Within DFT-r2SCAN, LiTlPbO4 (space group Imma) is found to have an energy above hull (E_hull) of 24 meV per atom, a cohesive energy per atom of 3.69 eV/atom, a density ρ of 7.98 g/cc and an E_form (SOC) of -1.093 eV/atom.
Sc3Mg2Ru (space group P4/mmm) was studied in DFT-r2SCAN, where its reflectance at 450 nm equals 50 %, its reflectance at 550 nm equals 49 %, its reflectance at 633 nm equals 55 % and its reflectance at 650 nm equals 56 %.
Within r2SCAN+rVV10, RbNaPuS3 (space group P21/m, #11) is found to have a DOS-weighted average of E − E_VBM over occupied S 3p states of -1.74 eV.
K2TlNpBr6 (space group P21/c, #14) was studied in r2SCAN+rVV10 shifted to the HSE06 gap, where its long-wavelength index of refraction equals 1.78, its optical permittivity ε_opt equals 3.17, its index of refraction n for 589 nm light equals 1.81, its Δn(λ → ∞) equals 0.033, its 589 nm birefringence equals 0.038 and its Abbe value equals 31.